First-principles data

Q: What does r2SCAN give for NaMnSb (P4/nmm, no. 129)?
A: The net magnetic moment μ is 0.00 μB/atom.